According to rev-vdW-DF2//r²SCAN+rVV10, the reaction Ru(chd)(CO)3 → Ru(chd)(CO)2* + CO* (Ru(chd)(CO)3 = tricarbonyl(1,3-cyclohexadiene)ruthenium) at a full inhibitor layer of bis(dimethylamino)dimethylsilane (bound by SiMe2(NMe2)2 → SiC6H17N2* + ½ H2; 1.9 per nm²) on clean Ru(0001) (1.57 nm² cell) (remark: not checked against measurements; the inhibitors move aside, over an unknown barrier) has a reaction energy to the adsorbed products, relative to the separated reactants of -2.29 eV.